When triclinic NbS2Br2 (P-1, triclinic) is calculated with r²SCAN+rVV10, the exfoliation energy is 14.4 meV/Å^2, the E_exf is 54 meV/atom, the IE (monolayer) is 5.89 eV and the electron affinity of an isolated layer is 4.02 eV.

When CuSO4 (P21/m) is calculated with r²SCAN+rVV10, the exfoliation energy is 16.7 meV/Å^2, the E_exf is 44 meV/atom, the IE (monolayer) is 7.79 eV and the electron affinity of an isolated layer is 6.23 eV.

When NiZr2Se6 (C2/m) is calculated with r²SCAN+rVV10, the exfoliation energy is 19.1 meV/Å^2, the E_exf is 68 meV/atom, the monolayer DOS at EF is 0.41 per eV per atom, the Φ_monolayer is 5.74 eV and the layer thickness between outermost atomic planes is 3.88 Å.

When orthorhombic Sr4InN (Cmcm, orthorhombic) is calculated with r²SCAN+rVV10, the exfoliation energy is 45.4 meV/Å^2, the E_exf is 151 meV/atom, the interlayer binding energy for an energetically more favourable stacking is 48.7 meV/Å^2, the monolayer DOS at EF is 0.59 per eV per atom and the Φ_monolayer is 2.58 eV.

We ran r²SCAN+rVV10 on Pd3V2S8 (P-3m1) and found that its exfoliation energy is 25.7 meV/Å^2, its E_exf is 90 meV/atom, its IE (monolayer) is 7.15 eV and its electron affinity of an isolated layer is 5.16 eV.

We ran r²SCAN+rVV10 on monoclinic Ag6Te2Se (C2/c, monoclinic) and found that its exfoliation energy is 25.5 meV/Å^2, its E_exf is 83 meV/atom and its interlayer binding energy for an energetically more favourable stacking is 26.9 meV/Å^2.

We ran r²SCAN+rVV10 on rhombohedral molybdenum(IV) selenide (MoSe2) (R3m, rhombohedral) and found that its exfoliation energy is 22.4 meV/Å^2, its E_exf is 71 meV/atom, its IE (monolayer) is 5.59 eV, its electron affinity of an isolated layer is 4.03 eV and its layer thickness between outermost atomic planes is 3.31 Å.

When trigonal HgAlTeI (P3m1, trigonal) is calculated with r²SCAN+rVV10, the exfoliation energy is 18.2 meV/Å^2, the E_exf is 67 meV/atom, the vacuum level shift ΔE_vac across the layer is 1.03 eV and the layer thickness between outermost atomic planes is 6.67 Å.